First-principles data

PBEsol predicts that a thin film exposing the (100) face of Pd₃Co₄ (thickness ≈ 10 Å, indexed as {211} in the underlying cubic cell, Ir substituted for the outermost Pd) has a mean distance to the nearest neighbour of 2.443 Å, a height between the outermost atoms of 8.706 Å and a distance from a replaced site to the nearest atom of the rest of the film of 2.474 Å.

PBE predicts that the (100) surface plane of Ir₂LaAs₂ (P4/nmm) (6.5 Å slab) has a mean distance to the nearest neighbour of 2.600 Å, a distance between the film's outermost nuclei of 4.779 Å and a shortest distance between two atoms of 2.416 Å.

PBEsol gives the (110) surface of rock-salt NaCl (Fm-3m) (9.9 Å film) a mean distance to the nearest neighbour of 2.735 Å, a distance between the film's outermost nuclei of 7.945 Å and a shortest distance between two atoms of 2.689 Å.

PBEsol gives a thin film exposing the (110) face of ZnCuAgPt (about 9 Å thick, orientation given in the ordered crystal's axes, with gold in place of the outermost silver) a mean distance to the nearest neighbour of 2.596 Å, a height between the outermost atoms of 6.981 Å and a distance from a replaced site to the nearest atom of the rest of the film of 2.647 Å.

PBE+D3(BJ) predicts that a free-standing 2D crystal of Hf₂P₃I₃ (Pm) (3-layer-thick film) (remark: doubtful: the cells may differ in a second way, such as a distortion that only some of them made, so their differences needn't come from the stated change) has a mean distance to the nearest neighbour of 2.630 Å and a mean spacing of the layers of 9.132 Å.

rev-vdW-DF2 predicts that a free-standing 2D crystal of SnGe₃AsS₂Cl (Pm) (1 ML) has a mean distance to the nearest neighbour of 2.481 Å, a height between the outermost atoms of 8.054 Å, a lattice constant a of 3.907 Å and a lattice constant b of 4.576 Å.

PBEsol gives the (11-20) surface plane of RuZrN₂ (R-3m) (9.9 Å slab) a mean distance to the nearest neighbour of 2.112 Å, a distance between the film's outermost nuclei of 8.187 Å and a shortest distance between two atoms of 2.063 Å.

PBE gives the (110) surface of WMo3 (Cmme) (6.5 Å film) a mean distance to the nearest neighbour of 2.610 Å, a distance between the film's outermost nuclei of 4.885 Å and a shortest distance between two atoms of 2.566 Å.

PBE gives the (001) surface plane of ordered Sc₀.₈In₀.₂N (I4/m) (9.1 Å slab) a mean distance to the nearest neighbour of 2.206 Å, a distance between the film's outermost nuclei of 6.923 Å and a shortest distance between two atoms of 2.176 Å.

r²SCAN gives the (11-20) surface of breithauptite (NiSb) (P63/mmc) (3.9 Å film) a mean distance to the nearest neighbour of 2.479 Å, a distance between the film's outermost nuclei of 2.539 Å and a shortest distance between two atoms of 2.479 Å.

PBE gives the (001) surface of HfNi4As2 (P42/mnm) (3.8 Å film) a mean distance to the nearest neighbour of 2.397 Å, a distance between the film's outermost nuclei of 2.607 Å and a shortest distance between two atoms of 2.361 Å.

PBE gives the (111) surface plane of SnTl₂Cl₆ (Fm-3m) (11.9 Å slab) a mean distance to the nearest neighbour of 2.663 Å, a distance between the film's outermost nuclei of 8.838 Å and a shortest distance between two atoms of 2.459 Å.

PBE predicts that the (110) surface plane of ordered Mg₀.₅Cd₀.₅ (Pmma) (8.2 Å slab) has a mean distance to the nearest neighbour of 2.979 Å, a distance between the film's outermost nuclei of 6.062 Å and a shortest distance between two atoms of 2.978 Å.

PBE predicts that the (010) surface plane of AgCoAs₄ (P2₁/c) (9.0 Å slab) has a mean distance to the nearest neighbour of 2.351 Å, a distance between the film's outermost nuclei of 7.405 Å and a shortest distance between two atoms of 2.302 Å.

PBEsol predicts that a thin film exposing the (100) face of In (approx. thickness 8 Å, Al instead of the outermost In) has a mean distance to the nearest neighbour of 2.871 Å, a height between the outermost atoms of 5.646 Å and a distance from a replaced site to the nearest atom of the rest of the film of 2.823 Å.

PBEsol gives the (100) surface plane of Ga₃PBi₂ (Imm2) (6.4 Å slab) a mean distance to the nearest neighbour of 2.484 Å, a distance between the film's outermost nuclei of 4.915 Å and a shortest distance between two atoms of 2.330 Å.

PBE predicts that the (11-20) surface plane of wurtzite AlP (P6₃mc) (11.7 Å slab) has a mean distance to the nearest neighbour of 2.350 Å, a distance between the film's outermost nuclei of 10.05 Å and a shortest distance between two atoms of 2.310 Å.

r²SCAN gives the (11-20) surface plane of ordered Mg₀.₅Zn₀.₅O (P3m1) (8.2 Å slab) a mean distance to the nearest neighbour of 1.920 Å, a distance between the film's outermost nuclei of 6.534 Å and a shortest distance between two atoms of 1.864 Å.

PBEsol predicts that the (100) surface plane of Ni₂Co (C2/m) (6.0 Å slab) has a mean distance to the nearest neighbour of 2.424 Å, a distance between the film's outermost nuclei of 3.949 Å and a shortest distance between two atoms of 2.420 Å.

PBE predicts that the (010) surface of TiVO4 (Cmmm) (6.6 Å film) has a mean distance to the nearest neighbour of 1.851 Å, a distance between the film's outermost nuclei of 5.905 Å and a shortest distance between two atoms of 1.784 Å.

PBE+D3(BJ) predicts that a free-standing 2D crystal of vulcanite (CuTe) (2-layer-thick film) has a mean distance to the nearest neighbour of 2.591 Å, a height between the outermost atoms of 10.71 Å and a mean spacing of the layers of 6.806 Å.

PBEsol predicts that the (11-20) surface plane of ordered In₀.₄Ga₀.₆P (R3m) (5.9 Å slab) has a mean distance to the nearest neighbour of 2.393 Å, a distance between the film's outermost nuclei of 4.697 Å and a shortest distance between two atoms of 2.318 Å.

PBE gives the (110) surface plane of InAu (P4/mmm) (5.3 Å slab) a mean distance to the nearest neighbour of 2.977 Å, a distance between the film's outermost nuclei of 2.685 Å and a shortest distance between two atoms of 2.977 Å.

PBEsol gives the (11-20) surface plane of CuLuNI (P3m1) (5.6 Å slab) a mean distance to the nearest neighbour of 2.099 Å, a distance between the film's outermost nuclei of 4.600 Å and a shortest distance between two atoms of 1.808 Å.